At the hybrid DFT (HSE06) level, Ba₃ZrTi₂O₉ (barium zirconium titanium oxide) (P3̄m1) shows a calculated Eg^dir of 3.804 eV and a harmonic average of the effective mass of holes over crystal directions of 1.151 m_e. According to hybrid DFT (HSE06), Ag₃Zn₂F₇ (silver zinc fluoride) (I4/mmm) has a calculated Eg^dir of 3.605 eV.